Calculated properties

* Nb at the Σ3 (111)[1-10] symmetric tilt grain boundary in fcc Cu, most stable site, one solute atom per 0.66 nm²: DFT-r2SCAN shortest Nb-Cu distance from the solute 2.59 Å, Bader charge of the Nb solute 1.11 e, Voronoi volume of the Nb solute 12.3 Å³
* niobium at the coincidence-lattice interface of copper (111) with the tantalum-terminated (0001) face of WC-type TaN, ground-state solute site, one solute per 0.66 nm² of interface, lattice-matched at 4:3 surface cells with a 30° twist, TaN strained by -0.6% and -0.6%: DFT-r2SCAN (remark: an idealized interface, with no sites tried inside the TaN) shortest Nb-Cu distance from the solute 2.49 Å, shortest Nb-Ta distance from the solute 2.59 Å, Bader charge of the Nb solute 0.85 e, Hirshfeld magnetic moment of the Nb solute 0.00 μB, Voronoi volume of the Nb solute 13.7 Å³